DFT results

Within SCAN, In2Al3N3P2 (space group R3m) is found to have a DOS near E<sub>F</sub> (about ±0.2 eV) of 0.071 states/eV per atom.

Within HSE12s, ZrMnZn3Hg (space group R3m) (+2.4% uniaxial strain along [0001], other dimensions held) is found to have a DOS near E<sub>F</sub> (about ±0.2 eV) of 0.455 states/eV per atom, a spin polarization near the Fermi level of -0.93 % and a highest spin magnetic moment among all atomic sites of 4.495 μB.